Simulation summary

Task: estimate the PET-MAD-S 1.6 (machine-learned potential) result for HgZnTe2 [R3m] (-1.2% biaxial strain in the (0001) plane).
Answer: lowest optical phonon frequency at Γ (imaginary shown as negative) 31.00 cm⁻¹

Task: estimate the PBE+D3(BJ) result for Bi2O2Se [I4/mmm] (+1.5% uniaxial strain along [001]).
Answer: lowest optical phonon frequency at Γ (imaginary shown as negative) 48.75 cm⁻¹

Task: estimate the PBEsol result for KTlCl2 [P-3m1].
Answer: lowest optical phonon frequency at Γ (imaginary shown as negative) 42.67 cm⁻¹

Task: estimate the MACE-MPA-0 (machine-learned potential) result for HfZr2S6 [#164].
Answer: lowest optical phonon frequency at Γ (imaginary shown as negative) 42.30 cm⁻¹